Calculated properties

Q: What does r²SCAN+SOC give for n-type conduction in Ba₂Ca₂BiAsO (I4mm, #107) (remark: The undoped crystal's own electrons and holes change the coefficient by 10 μV/K or more up to 10¹⁹ per cm³ at 600 K and up to 10¹⁹ at 900 K, and the second set's often at heavier doping and lower temperature too. Those values hang on the gap, and on giving electrons and holes the same relaxation time. r2SCAN usually makes a gap too narrow. HSE06 gives these bands a gap of 0.39 eV)?
A: The Seebeck coefficient α for a doping density of 1e+18/cm³ at 300 K is -309 μV/K, the Seebeck coefficient α for a doping density of 1e+19/cm³ at 300 K is -139 μV/K and the Seebeck coefficient α for a doping density of 1e+20/cm³ at 300 K is -47 μV/K.

Q: What does DFT-r2SCAN give for Cu₂GaAlO₄ (P3̄m1, #164)?
A: The Cu RMS displacement per axis at 0 K is 0.046 angstrom, the Ga RMS displacement per axis at 0 K is 0.035 angstrom, the Al RMS displacement per axis at 0 K is 0.043 angstrom and the O RMS displacement per axis at 0 K is 0.049 angstrom.